Calculated properties

HSE12+SOC run on TaVW4 (P4/mmm), (110) surface, 8.9 Å film finished: electronic DOS in a window of about ±0.2 eV centered on the Fermi energy = 0.411 states/eV per atom
LDA run on IrRh4, (110)-oriented film, approx. thickness: 8 Å, orientation: {210} (parent cubic basis) finished: electronic DOS in a window of about ±0.2 eV centered on the Fermi energy = 1.369 states/eV per atom